First-principles data

PBEsol, with HSE06's band energies predicts that cubic ordered In0.25Al0.75Sb (space group P-43m) has an acoustic phonons' share of the holes' resistance, to the nearest 5% of 25 %, a momentum relaxation time of holes of 96 fs, a hole mobility from full matrix elements, along the best axis of 420 cm²/(V s), a size of the Seebeck coefficient with 10¹⁸ holes per cm³, by that model of 390 μV/K, a holes' density-of-states mass on HSE06's bands of 0.63 mₑ and a weighted hole mobility of 210 cm²/(V s).
DFT (r2SCAN) gives orthorhombic ZrGe (zirconium monogermanide) (space group Cmcm) (spin-orbit: if heavy) a phonon-limited resistivity at 300 K along the best direction of 23.00 μΩ cm, a ratio of the highest to the lowest resistivity by direction of 1.20, a phonon-limited resistivity at 77 K by Ziman's formula in r2SCAN, with any correction for spin-orbit coupling of 3.62 μΩ cm, a rise of the phonon-limited resistivity with temperature at 300 K in r2SCAN, with any correction for spin-orbit coupling of 0.368 % per K, a Drude lifetime of the electrons at 300 K in r2SCAN, with any correction for spin-orbit coupling of 16.7 fs and a plasma energy in r2SCAN, with any correction for spin-orbit coupling of 3.36 eV.
r2SCAN+rVV10 predicts that orthorhombic Cs7NbBi2Sb2 (space group Pmn21) has a volume of 47.3 Å³ per atom.
hybrid DFT (HSE06) gives trigonal Y2O2Se (yttrium oxyselenide) (space group P-3m1) a calculated band gap of 3.20 eV.
DFT (PBEsol) gives the (010) surface of Ta3Ge (space group Cmcm) a surface energy of 1.83 J/m².
hybrid DFT (HSE06) gives Ba3LaLu2ScO9 (space group I4mm) a calculated least direct gap of 3.85 eV.
DFT (r2SCAN) gives triclinic ordered Na0.5Li0.5VMoO6 (space group P-1) an electronic permittivity by r2SCAN of 4.19.
DFT (r2SCAN) predicts that a (101) slab of monoclinic Ni3Si2 (space group P21/m) (ISPIN = 1) has a work function of 4.73 eV.
DFT (r2SCAN) predicts that Ga3GeSbAs2 (space group Imm2) has a volume of 24.4 Å³ per atom.
DFT (r2SCAN) gives tetragonal ZnGa2GeP4 (space group I-42m) a formation energy of -0.41 eV per atom.
r2SCAN+rVV10 predicts that orthorhombic TiNb2 (space group Fmmm) has a shear modulus of 41 GPa and a Young's modulus of 112 GPa.
r2SCAN+rVV10 gives tetragonal AgCuInGaTe4 (space group I-4) a bulk modulus of 51 GPa.
Meep, on r2SCAN with the gap of HSE06 predicts that orthorhombic Rb2CdZn2Se4 (space group Ibam) has a wire-grid extinction ratio at 193 nm of 30.4 dB and a wire-grid transmittance at 193 nm of 27 %.
a fit to the RPA's screening (on r2SCAN's bands) gives Tl2AgAl3Si3O12 (space group Cc) an inverse range of the screening of 1.23 Å⁻¹.
DFT (r2SCAN) predicts that a (100) slab of cubic PdCu3Al8 (space group Pm-3m) has a surface energy of 1.68 J/m².
r2SCAN+D4 gives rhombohedral GaSiS (space group R-3m) a bulk modulus of 42 GPa.
DFT (r2SCAN) predicts that a (110) slab of tetragonal CdSb2O4 (space group P42/mbc) has a surface energy of 0.29 J/m².
r2SCAN+U predicts that monoclinic Ni2O3 (nickel(III) oxide) (space group P2/m) has a shear modulus of 69 GPa and a Young's modulus of 170 GPa.
DD-r2SCANH with spin-orbit coupling predicts that tetragonal ordered Mg0.5Zn0.5S (space group P-4m2) has a calculated band gap of 4.66 eV.
r2SCAN+rVV10 gives Mg2Ga2SeS4 (space group P-3m1) a volume of 20.6 Å³ per atom.
Meep, on r2SCAN+U with the gap of HSE06 predicts that orthorhombic lanthanum titanium trioxide has a wire-grid extinction ratio at 248 nm of 2.0 dB and a wire-grid transmittance at 248 nm of 93 %.
DFT (r2SCAN) predicts that tetragonal MnCu5AgBe3 (space group P4mm) has a formation energy of -0.02 eV per atom.
As measured, MgSe (zincblende, F-43m) has a band gap of 4.0 eV. hybrid DFT (HSE06) predicts that NiAs-type MgSe (space group P63/mmc) has a calculated least direct gap of 3.46 eV and a calculated band gap with spin-orbit coupling of 3.22 eV.
DFT (r2SCAN) gives monoclinic ordered W0.5Mo0.5O3 (space group P21/c) (ISPIN = 1) a density of 5.85 g/cm³ and a cohesive energy of 6.02 eV/atom.